bixbyite indium(III) oxide [Ia-3, no. 206], complex of substitutional Si on the In site and an O interstitial, charge +2, spin 1/2, on the In site with 6 O at a mean 2.19 Å, about C1 symmetry, nucleus: In with 6 O at 2.11 to 2.21 Å, 2.6 Å from the atom with the most spin / PBEsol on HSE06 geometries (remark: the isotropic part lacks core polarization) / isotropic hyperfine coupling constant a_iso for ¹¹⁵In -21.9 MHz / axial hyperfine parameter b for indium-115 (with A∥ = a + 2b) -0.47 MHz
monoclinic IGZO (InGaZnO4) [P2/m, no. 10], complex of substitutional N on the O site and substitutional N on the O site, Ga and Zn ordered in rows, charge +3, spin 1/2, on the O site with 2 Ga and 2 Zn at a mean 1.99 Å and the O site with 1 Ga and 3 In at a mean 2.15 Å, about Cs symmetry, nucleus: In with 6 O at 2.10 to 2.40 Å and 1 N at 2.35 Å, 2.35 Å from the atom with the most spin / r2SCAN on HSE06 geometries (remark: the isotropic part lacks core polarization) / isotropic hyperfine coupling constant a_iso for ¹¹⁵In 124 MHz / axial hyperfine parameter b for indium-115 (with A∥ = a + 2b) 18.2 MHz
zincblende indium(III) phosphide, indium–phosphorus divacancy, charge +1, spin 1/2, about Cs symmetry, nucleus: In with 4 P at 2.56 Å, 4.8 Å from the atom with the most spin / r2SCAN on HSE06 geometries (remark: the isotropic part lacks core polarization; in a test radical the isotropic part was over 25% off the all-electron value) / isotropic hyperfine coupling constant a_iso for ¹¹⁵In -16.1 MHz / axial hyperfine parameter b for indium-115 (with A∥ = a + 2b) -0.55 MHz